{"formula": "Ru₂Rh₂Ga₃Sn₂", "sg": "Cmmm, orthorhombic", "xc": "r2SCAN", "magnetic moment [μB/atom]": 0.00}
{"formula": "NaAc₄AsTe₄", "sg": "R3̄m, rhombohedral", "xc": "r2SCAN", "magnetic moment [μB/atom]": 0.00}
{"formula": "MgTa₂Pt₂Sn", "sg": "P4̄m2, tetragonal", "xc": "r2SCAN", "magnetic moment [μB/atom]": 0.00}
{"formula": "ThOI2", "sg": "Cmcm", "xc": "r²SCAN+rVV10", "magnetic moment [μB/atom]": 0.00}